CH2-bridged OSG (SiCOH) with CH2 at 25% of the bridging sites (modeled as Si32C16O48H32), one Ar atom, energetically preferred site in one glass model, centered 2.75 Å from the nearest atom of the unperturbed network, closest approach Ar–H at 2.84 Å; rev-vdW-DF2 on r2SCAN+rVV10 geometries (remark: not checked against measurements; the glass is a bond-switching model); energy of solution from the gas phase (negative if energetically favourable) -0.25 eV
adsorbed HI on Ru(0001); RPBE//rev-vdW-DF2 (remark: the same calculation in rev-vdW-DF2 missed its lab check; some starts fell apart, so it may be short-lived); surface binding energy of the adsorbate, Eb (negative if bound) -0.17 eV